DFT results

We ran r2SCAN+rVV10 on Ba2LaAlS5 [Cmc2_1] and found that its isochoric specific heat capacity (298 K) is 0.344 J/(g K).
When Ca2SnI6 [P-31m] is calculated with r2SCAN+rVV10, the isochoric specific heat capacity (298 K) is 0.229 J/(g K).
We ran r2SCAN+rVV10 on MgHg2Te3 [Cc] and found that its isochoric specific heat capacity (298 K) is 0.179 J/(g K).
We ran r2SCAN+rVV10 on CaY2Se4 [Imma] and found that its isochoric specific heat capacity (298 K) is 0.313 J/(g K).
When In7AlAs8 [F-43m] is calculated with r2SCAN+rVV10, the isochoric specific heat capacity (298 K) is 0.263 J/(g K).
We ran r2SCAN+rVV10 on CrPSe2S2 [C2/m] and found that its isochoric specific heat capacity (298 K) is 0.430 J/(g K).
We ran r²SCAN on Cs2CdV2O6Cl2 [Cm] and found that its isochoric specific heat capacity (298 K) is 0.407 J/(g K).
When NaSr2IO6 [P2_1/c] is calculated with r²SCAN, the isochoric specific heat capacity (298 K) is 0.463 J/(g K).
When ZrSnF6 [P2/c] is calculated with r2SCAN+rVV10, the isochoric specific heat capacity (298 K) is 0.529 J/(g K).
When ordered CdTe0.75Se0.25 [Pmm2] is calculated with r2SCAN+rVV10, the isochoric specific heat capacity (298 K) is 0.213 J/(g K).
When LaY3V4O16 [C222] is calculated with r²SCAN, the isochoric specific heat capacity (298 K) is 0.514 J/(g K).
When SrCaSi [Pnma] is calculated with r²SCAN, the isochoric specific heat capacity (298 K) is 0.456 J/(g K).
When CoInF6 [P-1] is calculated with r2SCAN+U, the isochoric specific heat capacity (298 K) is 0.584 J/(g K).
When ScGa(BO3)2 [R-3] is calculated with r²SCAN, the isochoric specific heat capacity (298 K) is 0.659 J/(g K).
We ran r2SCAN+U on BaMn(CO3)F2 [P63/m] and found that its isochoric specific heat capacity (298 K) is 0.511 J/(g K).
We ran r2SCAN+rVV10 on vacancy-ordered double perovskite cesium hexachlorotellurate(IV) and found that its isochoric specific heat capacity (298 K) is 0.356 J/(g K).
When Mg3Al2N4 [C2/c] is calculated with r²SCAN, the isochoric specific heat capacity (298 K) is 0.848 J/(g K).
We ran r2SCAN+rVV10 on antifluorite rubidium(I) oxide [Fm-3m] and found that its isochoric specific heat capacity (298 K) is 0.384 J/(g K).
When BaZnGeSe4 [Ama2] is calculated with r2SCAN+rVV10, the isochoric specific heat capacity (298 K) is 0.281 J/(g K).
We ran r²SCAN on phosphorus nitride imide [P2/c] and found that its isochoric specific heat capacity (298 K) is 0.788 J/(g K).
We ran r²SCAN on Na2CS3 [C2/c] and found that its isochoric specific heat capacity (298 K) is 0.807 J/(g K).
When Mg2Ta2VO8 [C2/c] is calculated with r2SCAN+U, the isochoric specific heat capacity (298 K) is 0.408 J/(g K).
We ran r²SCAN on Mg2ZnF6 [Pnnm] and found that its isochoric specific heat capacity (298 K) is 0.813 J/(g K).
We ran r²SCAN on strontium zinc oxysulfide [Cmc2_1] and found that its isochoric specific heat capacity (298 K) is 0.438 J/(g K).